Computed values

At the HSE06 on r²SCAN geometries level, an In atom (bonded to 5 O; 3.89 Å from the defect) at an O vacancy holding two H (charge +2; as one H on metal and a hydroxyl; the missing O was bonded to 1 Ga and 3 Zn; nearest metals Zn at 1.8 Å, Zn at 1.9 Å, Zn at 2.7 Å, Ga at 3.1 Å and In at 3.4 Å) in amorphous InGaZnO4 (remark: such values missed their lab check, which had only other elements; a learned potential made the glass) shows a C_Q(¹¹⁵In) of 265 MHz.